Calculations on MgZnO2 (Pmc21) with Mo on 3.12% of the Zn sites (6.6×10²⁰ cm⁻³) (ordered alloy, periodic array of neutral dopants, at the undoped r2SCAN lattice, site symmetry 1, no spin-orbit coupling) with LAK on r²SCAN geometries (remark: not checked against measurements; another form is close in energy, and other methods may prefer it) yield a doping-induced shift of the lowest sublevel of the split conduction band edge (majority spin) of -0.338 eV, a fraction of the majority-spin conduction-band-edge spectral weight in the lowest of its split levels of 20 %, a change in energy on doping of the second-lowest component of the split majority-spin conduction band edge of 0.051 eV and a percentage spectral weight of the second-lowest split CBM level, majority-spin channel of 78 %.

With r²SCAN on r²SCAN+rVV10 geometries, we obtain for 2H-stacked MoS2 (P63/mmc) in which zirconium substitutes for 2% of the molybdenum atoms (impurity density 3.7×10²⁰ cm⁻³) (bulk layered compound, periodic impurities in the neutral charge state, lattice vectors from r2SCAN+rVV10 before doping, SOC off) (remark: not checked against measurements; its carriers just fill a band of the ordered array, and might be free in a random alloy) a doping-induced energy shift of the bottom level of the split CB edge manifold of 0.014 eV, a spectral weight (split conduction band edge, lowest level) of 82 %, a doping-induced shift of the second-lowest level of the split conduction band edge of 0.066 eV and an unfolded spectral weight of the second-lowest component of the split conduction band minimum of 15 %.

With TASK on r²SCAN geometries, we obtain for Se-doped GaSb (F-43m, 2.7×10²⁰ cm⁻³, 1.56% of Sb sites substituted) (neutral dopants in a periodic supercell, lattice constants fixed at the undoped r2SCAN+rVV10 values, without SOC) (remark: not checked against measurements) a doping-induced energy shift of the bottom level of the split CB edge manifold of -0.250 eV, a spectral weight (split conduction band edge, lowest level) of 52 %, a doping-induced shift of the second-lowest level of the split conduction band edge of 0.088 eV and an unfolded spectral weight of the second-lowest component of the split conduction band minimum of 42 %.

With LAK on r²SCAN geometries, we obtain for O-doped InSb (F-43m, 2.3×10²⁰ cm⁻³, 1.56% of Sb sites substituted) (neutral dopants in a periodic supercell, lattice constants fixed at the undoped r2SCAN+rVV10 values, without SOC) (remark: not checked against measurements; the conduction band edge is ill-defined) a doping-induced energy shift of the bottom level of the split CB edge manifold of -0.709 eV, a spectral weight (split conduction band edge, lowest level) of 33 %, a doping-induced shift of the second-lowest level of the split conduction band edge of 0.244 eV and an unfolded spectral weight of the second-lowest component of the split conduction band minimum of 61 %.

With TASK on r²SCAN+rVV10 geometries, we obtain for 2H-stacked MoSe2 (P63/mmc) in which manganese substitutes for 4.17% of the molybdenum atoms (impurity density 6.7×10²⁰ cm⁻³) (bulk, supercell with neutral dopants, fixed undoped r2SCAN+rVV10 lattice, Wyckoff site symmetry mm2, spin-orbit coupling omitted) (remark: not checked against measurements; another form is close in energy, and other methods may prefer it) an energy shift of the lowest minority-spin split CBM level relative to the undoped host of -0.056 eV, a spectral weight (SW) of the lowest-energy minority-spin level arising from CBM splitting of 54 %, a doping-induced conduction-band-edge shift ΔEc for the second-lowest split component (minority spin) of 0.031 eV, a CBM spectral weight in the second lowest of its split levels (minority spin) of 22 %, a third-lowest conduction band edge sublevel shift on doping (minority spin) of 0.159 eV and a w3 of the split conduction band minimum (minority spin) of 10 %.

Calculations on Ga-doped ZnTe (F-43m, 2.8×10²⁰ cm⁻³, 1.56% of Zn sites substituted) (neutral dopants in a periodic supercell, lattice constants fixed at the undoped r2SCAN+rVV10 values, without SOC) with LAK on r²SCAN geometries (remark: not checked against measurements; the conduction band edge is ill-defined) yield an energy shift of the lowest minority-spin split CBM level relative to the undoped host of -0.235 eV, a spectral weight (SW) of the lowest-energy minority-spin level arising from CBM splitting of 28 %, a doping-induced conduction-band-edge shift ΔEc for the second-lowest split component (minority spin) of 0.050 eV and a CBM spectral weight in the second lowest of its split levels (minority spin) of 70 %.

Calculations on 2H-stacked MoS2 (P63/mmc) in which bromine substitutes for 2.08% of the sulfur atoms (impurity density 7.7×10²⁰ cm⁻³) (bulk, neutral dopants in a periodic supercell, pristine r2SCAN+rVV10 lattice constants, 3m site symmetry, SOC neglected) with HSE06 on r²SCAN+rVV10 geometries (remark: not checked against measurements; another form is close in energy, and other methods may prefer it; its carriers are neither clearly free nor bound) yield a doping-induced shift of the lowest sublevel of the split conduction band edge (majority spin) of -0.501 eV, a fraction of the majority-spin conduction-band-edge spectral weight in the lowest of its split levels of 15 %, a change in energy on doping of the second-lowest component of the split majority-spin conduction band edge of -0.056 eV, a percentage spectral weight of the second-lowest split CBM level, majority-spin channel of 52 %, a shift on doping of the third-lowest level of the split conduction band edge (majority spin) of 0.022 eV and a spectral weight of level 3 (third-lowest in energy) of the split conduction band edge, majority spin of 26 %.

With LAK on r²SCAN geometries, we obtain for Se-doped InSb (F-43m, 4.5×10²⁰ cm⁻³, 3.12% of Sb sites substituted) (neutral dopants in a periodic supercell, lattice constants fixed at the undoped r2SCAN+rVV10 values, without SOC) (remark: not checked against measurements) a doping-induced energy shift of the bottom level of the split CB edge manifold of -0.180 eV, a spectral weight (split conduction band edge, lowest level) of 87 %, a doping-induced shift of the second-lowest level of the split conduction band edge of 0.426 eV and an unfolded spectral weight of the second-lowest component of the split conduction band minimum of 9 %.

Calculations on 2H-stacked WSe2 (P63/mmc) in which osmium substitutes for 4.17% of the tungsten atoms (impurity density 6.7×10²⁰ cm⁻³) (bulk, supercell with neutral dopants, fixed undoped r2SCAN+rVV10 lattice, Wyckoff site symmetry mm2, spin-orbit coupling omitted) with HSE06 on r²SCAN+rVV10 geometries (remark: not checked against measurements) yield a doping-induced energy shift of the bottom level of the split CB edge manifold of -0.144 eV, a spectral weight (split conduction band edge, lowest level) of 25 %, a doping-induced shift of the second-lowest level of the split conduction band edge of -0.088 eV, an unfolded spectral weight of the second-lowest component of the split conduction band minimum of 21 %, a ΔE on doping (3rd-lowest sublevel of the split CB edge) of -0.003 eV and a spectral weight of the third-lowest level into which the conduction band edge splits of 28 %.

Calculations on GaSb (F-43m) with Sn on 3.12% of the Ga sites (5.5×10²⁰ cm⁻³) (periodic array of neutral dopants, at the undoped r2SCAN+rVV10 lattice, no spin-orbit coupling) with TASK on r²SCAN geometries (remark: not checked against measurements) yield a doping-induced energy shift of the bottom level of the split CB edge manifold of -0.083 eV, a spectral weight (split conduction band edge, lowest level) of 70 %, a doping-induced shift of the second-lowest level of the split conduction band edge of 0.030 eV and an unfolded spectral weight of the second-lowest component of the split conduction band minimum of 29 %.

With LAK on r²SCAN geometries, we obtain for heavily rhenium-doped β-Ga2O3 (C2/m) with dopants occupying 8.33% of the gallium sites (3.2×10²¹ atoms/cm³) (r2SCAN cell dimensions of the dopant-free crystal, periodic neutral dopants on 6-coordinate sites with O ligands, spin-orbit effects excluded) (remark: not checked against measurements; dopant states pin the Fermi level, so the carrier count is an estimate) an energy shift of the lowest minority-spin split CBM level relative to the undoped host of 0.137 eV, a spectral weight (SW) of the lowest-energy minority-spin level arising from CBM splitting of 85 %, a doping-induced conduction-band-edge shift ΔEc for the second-lowest split component (minority spin) of 0.567 eV and a CBM spectral weight in the second lowest of its split levels (minority spin) of 11 %.

With r²SCAN, we obtain for the 4H polytype of SiC (P6₃mc) with magnesium substituted for 2.78% of its carbon atoms (1.3×10²¹ dopants per cm³) (periodic array of neutral dopants, site beside 4 Si (quasi-cubic), at the undoped r2SCAN lattice, site symmetry 1, no spin-orbit coupling) (remark: not checked against measurements; another form is close in energy, and other methods may prefer it) a doping-induced energy shift of the bottom level of the split CB edge manifold of -0.927 eV, a spectral weight (split conduction band edge, lowest level) of 15 %, a doping-induced shift of the second-lowest level of the split conduction band edge of -0.087 eV, an unfolded spectral weight of the second-lowest component of the split conduction band minimum of 12 %, a ΔE on doping (3rd-lowest sublevel of the split CB edge) of 0.027 eV and a spectral weight of the third-lowest level into which the conduction band edge splits of 44 %.

With HSE06 on r²SCAN geometries, we obtain for V-doped SiGe (F-43m, 7.3×10²⁰ cm⁻³, 3.12% of Ge sites substituted) (non-SOC calculation, ordered alloy host at its undoped r2SCAN lattice constants, periodic neutral impurity array) (remark: not checked against measurements) a doping-induced shift of the lowest sublevel of the split conduction band edge (majority spin) of 0.031 eV, a fraction of the majority-spin conduction-band-edge spectral weight in the lowest of its split levels of 65 %, a change in energy on doping of the second-lowest component of the split majority-spin conduction band edge of 0.246 eV, a percentage spectral weight of the second-lowest split CBM level, majority-spin channel of 18 %, a shift on doping of the third-lowest level of the split conduction band edge (majority spin) of 0.445 eV and a spectral weight of level 3 (third-lowest in energy) of the split conduction band edge, majority spin of 9 %.

Calculations on GaAlAs2 (space group P-4m2) with 12.5% of the Ga atoms replaced by Be (1.4×10²¹ cm⁻³) (non-SOC calculation, ordered alloy host at its undoped r2SCAN lattice constants, periodic neutral impurity array) with TASK on r²SCAN geometries (remark: not checked against measurements) yield a doping-induced energy shift of the bottom level of the split CB edge manifold of 0.072 eV, a spectral weight (split conduction band edge, lowest level) of 50 %, a doping-induced shift of the second-lowest level of the split conduction band edge of 0.308 eV and an unfolded spectral weight of the second-lowest component of the split conduction band minimum of 45 %.

With TASK on r²SCAN geometries, we obtain for N-doped InSb (F-43m, 2.3×10²⁰ cm⁻³, 1.56% of Sb sites substituted) (neutral dopants in a periodic supercell, lattice constants fixed at the undoped r2SCAN+rVV10 values, without SOC) (remark: not checked against measurements) a doping-induced energy shift of the bottom level of the split CB edge manifold of -0.423 eV, a spectral weight (split conduction band edge, lowest level) of 59 %, a doping-induced shift of the second-lowest level of the split conduction band edge of 0.415 eV and an unfolded spectral weight of the second-lowest component of the split conduction band minimum of 37 %.

With LAK on r²SCAN geometries, we obtain for MgZnO2 in space group Pmc2₁ with 3.12% Sb substitution on the Mg sublattice, 6.6×10²⁰ cm⁻³ (non-SOC calculation, ordered alloy host at its undoped r2SCAN lattice constants, periodic neutral impurity array) (remark: not checked against measurements) a doping-induced energy shift of the bottom level of the split CB edge manifold of -2.172 eV, a spectral weight (split conduction band edge, lowest level) of 9 %, a doping-induced shift of the second-lowest level of the split conduction band edge of 0.150 eV and an unfolded spectral weight of the second-lowest component of the split conduction band minimum of 89 %.